- triclinic La₂Te₅O₁₃ (space group P1̄, triclinic): r2SCAN+rVV10 shifted to the HSE06 gap onset of direct absorption at 1 per μm 4.38 eV, calculated onset above band gap 0.02 eV, onset of direct absorption at 10 per μm 4.65 eV, direct absorption at 589 nm 0.00 per μm, efficiency of an ideal solar cell 0.5 μm thick by direct absorption 0.0 %
- monoclinic Sr₃Ca₅Mn₄Fe₄O₂₄ (space group Cm, monoclinic): r2SCAN+U states at the Fermi level 0.10 per eV per atom